DFT results

Crystal; System; Method; Remark; ΔEB(O 1s, initial state) with respect to the pristine-film O average [eV]; Initial-state ΔBE(O 1s) vs. the same atom without the defect [eV]
amorphous InGaZnO4 (a-InGaZnO4); "O atom (bonded to 1 In, 1 Ga and 2 Zn; 3.27 Å from the defect) at an O vacancy holding one H (charge -1; as H on metal; the missing O was bonded to 1 In, 1 Ga and 2 Zn; nearest metals Zn at 1.9 Å, Zn at 2.1 Å, In at 2.7 Å, Ga at 2.7 Å and Zn at 3.1 Å)"; DFT (r2SCAN); "not checked against measurements; a learned potential made the glass; metals trap two of the electrons, and in HSE06 such forms are almost never as stable as charge +1; without the cell's charged background, about 0.2 eV higher per unit of positive charge; with the core hole its sign may differ"; 0.30; -0.36
amorphous gallium zinc oxide with an atomic Ga:Zn ratio of 2:1; "O atom (bonded to 2 Ga and 1 Zn; 3.91 Å from the defect) at interstitial H (charge +1; as a hydroxyl; nearest metals Ga at 2.4 Å, Ga at 2.5 Å, Zn at 2.8 Å, Zn at 2.9 Å and Zn at 3.3 Å)"; DFT (r2SCAN); "not checked against measurements; a learned potential made the glass; includes a lasting rearrangement of the glass; without the cell's charged background, about 0.2 eV higher per unit of positive charge; with the core hole its sign may differ"; -0.40; 0.00